Calculated properties

r2SCAN run on MnNb2O6 (No. 136) finished: net spin moment = 0.56 μB/atom
HSE12s run on MnPd8 (No. 139), ↑↓↑↓ spin stacking of (001) planes finished: net spin moment = 0.00 μB/atom
PBEsol run on Sr2FeMoO6 (P4/mmm) finished: net spin moment = 0.33 μB/atom [observed: Sr2FeMoO6 (double perovskite, I4/m): saturation moment per atom 0.36 μB]
r2SCAN run on FeCo2Ir2ZnGa2 (No. 42) finished: net spin moment = 0.68 μB/atom